Simulation summary

At the DFT (PBEsol) level, Pb3Cd2S2Se3 (R3m) (remark: doubtful) shows a static dielectric constant ε_0 of 73. According to r²SCAN+D3(BJ), sodium cesium niobium oxide (Na2CsNbO4) (I-42m) (-3% biaxial (001) strain at constant perpendicular cell length) has a static dielectric constant ε_0 of 6. According to r²SCAN+D3(BJ)-ATM, silver aluminum sulfide (AgAlS2) (P-4m2) (at a pressure of 1 GPa) has a static dielectric constant ε_0 of 7. According to DFT (PBEsol), LiIn3P2Se2 (P-4m2) (remark: doubtful) has a static dielectric constant ε_0 of 12. At the DFT (r2SCAN) level, ordered Mg0.4Cd0.6Se (I-4m2) (+1% isotropic strain within the (001) plane) shows a static dielectric constant ε_0 of 9. At the DFT (PBEsol) level, Al4CO4 (Cmc21) (+1% biaxial strain in the (001) plane) shows a static dielectric constant ε_0 of 6. According to DFT (PBEsol), ordered Mg0.6Zn0.4O (C2/m) has a static dielectric constant ε_0 of 15. At the DFT (r2SCAN) level, potassium platinum sulfide (K2PtS2) (Cmc21) shows a static dielectric constant ε_0 of 8. At the DFT (PBEsol) level, GaPOSe3 (P1) shows a static dielectric constant ε_0 of 9. At the DFT (PBEsol) level, LuSi2TaO8 (I-4) shows a static dielectric constant ε_0 of 16. At the DFT (r2SCAN) level, ordered Mg0.8Zn0.2Se (R-3m) shows a static dielectric constant ε_0 of 28. At the DFT (r2SCAN) level, SrZrSi2O7 (C2) shows a static dielectric constant ε_0 of 12. At the DFT (r2SCAN) level, Lu2C3N6 (C2/m) shows a static dielectric constant ε_0 of 11. At the DFT (PBEsol) level, LaLu3O4F4 (Imm2) shows a static dielectric constant ε_0 of 24. According to DFT (PBEsol), Rb6Au2IBr3 (C2) (on the lattice of Cs6Au2IBr3) has a static dielectric constant ε_0 of 8. According to DFT (r2SCAN), gold aluminum rhodium sulfide (Au3Al2RhS6) (C2/m) has a static dielectric constant ε_0 of 11.